First-principles data

formula; symmetry; method; energy gap at the r²SCAN level with spin–orbit interaction [eV]
Sb4Te3; R-3m, No. 166; r2SCAN with spin-orbit coupling; 0.06